DFT results

## Cs2SnSe3 in C2/m, no. 12
r²SCAN+rVV10 shifted to the HSE06 gap results
direct absorption onset at α = 1 μm⁻¹: 2.92 eV
calculated absorption onset relative to the band gap: 0.12 eV
direct absorption onset at α = 10 μm⁻¹: 3.27 eV
direct absorption coefficient at 589 nm: 0.00 per μm
ideal solar cell efficiency for a 0.5 μm thick absorber with direct absorption only: 5.4 %

## Tl3Zn2NiF9 in P-3m1, no. 164
r²SCAN+U shifted to the HSE06 gap results
direct absorption onset at α = 1 μm⁻¹: 4.85 eV
calculated absorption onset relative to the band gap: 0.13 eV
direct absorption onset at α = 10 μm⁻¹: 5.69 eV
direct absorption coefficient at 589 nm: 0.00 per μm
ideal solar cell efficiency for a 0.5 μm thick absorber with direct absorption only: 0.0 %

## CsHIF in Cm, no. 8
r²SCAN+rVV10 shifted to the HSE06 gap results
direct absorption onset at α = 1 μm⁻¹: 5.40 eV
calculated absorption onset relative to the band gap: 0.12 eV
direct absorption onset at α = 10 μm⁻¹: 6.12 eV
direct absorption coefficient at 589 nm: 0.00 per μm
ideal solar cell efficiency for a 0.5 μm thick absorber with direct absorption only: 0.0 %

## LiAgZnF4 in Imma, no. 74
r²SCAN shifted to the HSE06 gap results
direct absorption onset at α = 1 μm⁻¹: 4.48 eV
calculated absorption onset relative to the band gap: 0.69 eV
direct absorption onset at α = 10 μm⁻¹: 7.03 eV
direct absorption coefficient at 589 nm: 0.00 per μm
ideal solar cell efficiency for a 0.5 μm thick absorber with direct absorption only: 0.0 %

## PuO(OH) in P21/m, no. 11
r²SCAN shifted to the HSE06 gap results
direct absorption onset at α = 1 μm⁻¹: 2.92 eV
calculated absorption onset relative to the band gap: 0.17 eV
direct absorption onset at α = 10 μm⁻¹: 3.49 eV
direct absorption coefficient at 589 nm: 0.00 per μm
ideal solar cell efficiency for a 0.5 μm thick absorber with direct absorption only: 5.0 %

## KNa2AsO4 in Pmn21, no. 31
r²SCAN shifted to the HSE06 gap results
direct absorption onset at α = 1 μm⁻¹: 6.05 eV
calculated absorption onset relative to the band gap: 0.60 eV
direct absorption onset at α = 10 μm⁻¹: 6.46 eV
direct absorption coefficient at 589 nm: 0.00 per μm
ideal solar cell efficiency for a 0.5 μm thick absorber with direct absorption only: 0.0 %

## BiCd4O(BO3)3 in Cm
r²SCAN shifted to the HSE06 gap+SOC results
direct absorption onset at α = 1 μm⁻¹: 3.91 eV
calculated absorption onset relative to the band gap: 0.46 eV
direct absorption onset at α = 10 μm⁻¹: 4.04 eV
direct absorption coefficient at 589 nm: 0.00 per μm
ideal solar cell efficiency for a 0.5 μm thick absorber with direct absorption only: 0.1 %

## SrCaGa4O8 in Imm2, no. 44
r²SCAN shifted to the HSE06 gap results
direct absorption onset at α = 1 μm⁻¹: 4.51 eV
calculated absorption onset relative to the band gap: 0.14 eV
direct absorption onset at α = 10 μm⁻¹: 5.30 eV
direct absorption coefficient at 589 nm: 0.00 per μm
ideal solar cell efficiency for a 0.5 μm thick absorber with direct absorption only: 0.0 %

## KTmSnCl6 in P312, no. 149
r²SCAN+rVV10 shifted to the HSE06 gap results
remark: 4f levels left out
direct absorption onset at α = 1 μm⁻¹: 4.79 eV
calculated absorption onset relative to the band gap: 0.07 eV
direct absorption onset at α = 10 μm⁻¹: 4.89 eV
direct absorption coefficient at 589 nm: 0.00 per μm
ideal solar cell efficiency for a 0.5 μm thick absorber with direct absorption only: 0.0 %

## BaBe(PO4)F in Cc
r²SCAN shifted to the HSE06 gap results
direct absorption onset at α = 1 μm⁻¹: 8.69 eV
calculated absorption onset relative to the band gap: 0.57 eV
direct absorption onset at α = 10 μm⁻¹: 8.85 eV
direct absorption coefficient at 589 nm: 0.00 per μm
ideal solar cell efficiency for a 0.5 μm thick absorber with direct absorption only: 0.0 %

## NaBa4CuO4(CO3)2 in I-42m, no. 121
r²SCAN shifted to the HSE06 gap results
direct absorption onset at α = 1 μm⁻¹: 3.72 eV
calculated absorption onset relative to the band gap: 0.92 eV
direct absorption onset at α = 10 μm⁻¹: 3.77 eV
direct absorption coefficient at 589 nm: 0.00 per μm
ideal solar cell efficiency for a 0.5 μm thick absorber with direct absorption only: 0.4 %

## orthorhombic BaF2
r²SCAN shifted to the HSE06 gap results
direct absorption onset at α = 1 μm⁻¹: 9.36 eV
calculated absorption onset relative to the band gap: 0.25 eV
direct absorption onset at α = 10 μm⁻¹: 9.99 eV
direct absorption coefficient at 589 nm: 0.00 per μm
ideal solar cell efficiency for a 0.5 μm thick absorber with direct absorption only: 0.0 %